Computed values

gaseous IrF(CO)3, name: tricarbonylfluoroiridium / ωB97X-D3(BJ) / maximum bond angle θ(C-Ir-F) 180 °